{"formula": "monoclinic In₆GaAs₂PSb₄", "sg": "#8", "xc": "DFT-r2SCAN", "heat of formation [eV/atom]": -0.3}
{"formula": "tetragonal LuAgTe₂", "sg": "#113", "xc": "AM05", "remark": "doubtful: it includes the strain energy of another functional's geometry", "heat of formation [eV/atom]": -0.8}
{"formula": "Mg3BeGe4P8", "sg": "C2", "xc": "DFT (LDA)", "heat of formation [eV/atom]": -0.3}
{"formula": "hexagonal ScPd₆Ge₂", "sg": "#189", "xc": "SCAN+rVV10", "heat of formation [eV/atom]": -0.6}
{"formula": "tetragonal LaTa₂Ru₃", "sg": "#123", "xc": "r²SCAN+SOC", "remark": "doubtful: it includes the strain energy of another functional's geometry", "heat of formation [eV/atom]": -0.4}
{"formula": "21R-SiC", "sg": "R3m", "xc": "PBEsol+D3(BJ)", "heat of formation [eV/atom]": -0.3, "expt.": "SiC (cubic, beta, F-43m): formation enthalpy = -65.3 kJ/mol, or -0.338 eV/atom (298.15 K)"}
{"formula": "rhombohedral BaNi₂P₂O₈", "sg": "#148", "xc": "DFT-PBEsol", "heat of formation [eV/atom]": -2.1}
{"formula": "tetragonal Nb₈Sn", "sg": "#139", "xc": "DFT-r2SCAN", "heat of formation [eV/atom]": -0.1}
{"formula": "monoclinic Pt₃Au₂Cu₄", "sg": "#12", "xc": "PET-MAD-S 1.6 (machine-learned potential)", "heat of formation [eV/atom]": -0.1}
{"formula": "monoclinic InGa₂Al₂BAs₆", "sg": "#8", "xc": "DFT-PBEsol", "heat of formation [eV/atom]": -0.2}
{"formula": "FeB-type ZrSi", "xc": "SevenNet-l3i5 (machine-learned potential)", "heat of formation [eV/atom]": -0.9, "expt.": "formation enthalpy = -37 kcal/mol, or -0.802 eV/atom (FeB type, 298 K)"}
{"formula": "orthorhombic NbV₂Ir₅", "sg": "#38", "xc": "optB88-vdW", "remark": "doubtful: it includes the strain energy of another functional's geometry", "heat of formation [eV/atom]": -0.5}
{"formula": "monoclinic IrCu", "sg": "#12", "xc": "vdW-DF", "remark": "doubtful: it includes the strain energy of another functional's geometry", "heat of formation [eV/atom]": 0.2}
{"formula": "monoclinic IrNiAg₅", "sg": "#8", "xc": "DFT-r2SCAN", "heat of formation [eV/atom]": 0.3}
{"formula": "monoclinic WAlSe₄", "sg": "#12", "xc": "SG4", "heat of formation [eV/atom]": -0.4}
{"formula": "monoclinic TaTiVSnS₈", "sg": "#10", "xc": "DFT-r2SCAN", "remark": "doubtful: it includes the strain energy of another functional's geometry", "heat of formation [eV/atom]": -1.0}